Calculated properties

At the r²SCAN+rVV10 level, SrGaGe [P63/mmc] shows a net magnetization of 0.0 Bohr magnetons per atom.
According to r2SCAN meta-GGA, Sm2InGe2 [P4/mbm] (remark: 4f moments left out) has a net magnetization of 0.0 Bohr magnetons per atom.
According to r²SCAN+U, Sr$_3$Cu$_2$O$_5$ [Immm, No. 71] has a net magnetization of 0.0 Bohr magnetons per atom.
At the r2SCAN meta-GGA level, Sr$_3$Pt$_4$As$_4$ [Pmmm, No. 47] shows a net magnetization of 0.0 Bohr magnetons per atom.
At the r2SCAN meta-GGA level, TlIn$_3$ [P4/mmm, No. 123] shows a net magnetization of 0.0 Bohr magnetons per atom.
According to rev-vdW-DF2, ZrInAl [I4$_1$/amd, No. 141] has a net magnetization of 0.0 Bohr magnetons per atom.
According to r2SCAN meta-GGA, CaHfBr$_6$ [P$\bar{3}$1m, No. 162] has a net magnetization of 0.0 Bohr magnetons per atom.
At the r²SCAN+rVV10 level, Hf3ZrN [Cm] shows a net magnetization of 0.0 Bohr magnetons per atom.
According to r2SCAN meta-GGA, LiRhS$_2$ [P$\bar{3}$m1, No. 164] has a net magnetization of 0.0 Bohr magnetons per atom.
According to r²SCAN+D4, RhSbS [P2$_1$3, No. 198] has a net magnetization of 0.0 Bohr magnetons per atom.
According to r2SCAN meta-GGA, rock salt zinc sulphide has a net magnetization of 0.0 Bohr magnetons per atom.
At the DFT (PBEsol) level, Li$_3$CdIn [R3m, No. 160] shows a net magnetization of 0.0 Bohr magnetons per atom.